{"compound": "W2IrCu", "space_group": "I4/mmm", "method": "DFT-LDA", "ΔEf [eV per atom]": 0.1}
{"compound": "MgSbSe2I", "space_group": "C2/m, #12", "system": "uniaxial [100] strain of +1.6%, laterally clamped", "method": "HISS", "calculated Eg^dir [eV]": 2.199}